DFT results

Calculations on Si on Zn's site in ZnInGaO4 in R3m (ordered model, charge +2) with PBEsol (remark: its small supercell probably lowers the symmetry) yield a distance from Si to O (the 3 nearest O) of 1.68 Å, a stretching force constant between Si and O (the 3 nearest O) of 16.6 eV/Å², a distance from Si to O (the 4th nearest O) of 1.69 Å, a stretching force constant between Si and O (the 4th nearest O) of 14.8 eV/Å², a distance from Si to O (the 5th nearest O) of 2.62 Å and a stretching force constant between Si and O (the 5th nearest O) of -2.3 eV/Å².